* InCuO (P21/m), at 1.5 GPa: r2SCAN meta-GGA lattice constant a 6.147 Å, lattice constant b 5.607 Å, lattice constant c 6.298 Å, density 6.504 g/cm³, mean distance to the nearest neighbour 1.996 Å, shortest distance from Cu to its first shell of neighbours 1.830 Å
* RnF₃ (P2₁/c, No. 14): PET-MAD-S 1.6+D3(BJ) (machine-learned potential) volume 18.5 Å³/atom
* GaVF₃ (Pm-3m, No. 221), (001) biaxial strain, ε = -2%: HSE06 hybrid DFT volume 13.8 Å³/atom
* C₆H₄ClNO₂ (P-1, No. 2), under 1.5 GPa: r²SCAN+D3(BJ) mean electron mass 1.26 m_e
* ZrBa₂S₂Te₂ (I4/mmm, No. 139), +3% uniaxial strain parallel to [001]: HSE06 hybrid DFT volume 32.3 Å³/atom
* C₂₆H₁₂F₂N₂O₄ (P2₁/c, No. 14), under 2 GPa: HSE06+D3 calculated smallest direct gap 2.313 eV
* Pt₁₀Mg₂As₃P (C2, No. 5): r2SCAN meta-GGA energy of formation -0.36 eV/atom
* Al₇NP₃As₃ (R3m, No. 160): r2SCAN meta-GGA energy of formation -0.63 eV/atom
* Na2InBiI6 (R3): LDA (VWN) hole mass (harmonic mean over directions) 0.480 m_e
* Hf2ZrGeO8 (I-42m): r2SCAN meta-GGA lattice constant a 4.983 Å, lattice constant c 10.45 Å, density 8.305 g/cm³, mean distance to the nearest neighbour 1.936 Å
* hexagonal germanium dioxide, +1.5% axial strain along [1-100] at fixed cross-section: HSE06 hybrid DFT mean electron mass 0.42 m_e
* Pt₅Ru₃ (Cmmm, No. 65): mBEEF density of states within about 0.2 eV of the Fermi level 1.285 states/eV per atom